Simulation summary

clean Ni(111), surface Ni atom (bonded to 2 H and 9 Ni; 0.1 Å above the adsorbate-free surface's top heavy atom) beside the adsorbed product of the step H2 → H* + H* (H2 dissociates at a bond to H), coverage 1.20 per nm²
functional: RPBE ΔSCF on r2SCAN+rVV10 geometries
remark: the product may have lower forms; about the mean of a spin-split line
Ni 2p3/2 BE shift from the substrate signal: -0.04 eV

clean (010)-oriented NiSi surface (Pnma convention, b shorter than a and c), surface Ni atom (bonded to 5 Si, and to 2 C of the adsorbate; 0.1 Å above the adsorbate-free surface's top heavy atom) beside reacted Pt(MeCp)Me3 (split into C2H6Pt (on Ni and Si), C6H7 (on Ni and Si) and CH3 (on Si)), coverage 0.89 per nm²
functional: r2SCAN ΔSCF on r2SCAN+rVV10 geometries
remark: its lab check passed, but had no case like this; the thin slab distorts; the surface is metastable, as it has a lower form; other products may be lower
Ni 2p3/2 BE shift from the substrate signal: -0.92 eV
Ni 2p3/2 core-level shift excluding final-state screening, relative to the same line of the substrate: -0.62 eV
final-state component of the Ni 2p3/2 CLS (referenced to the substrate line): -0.30 eV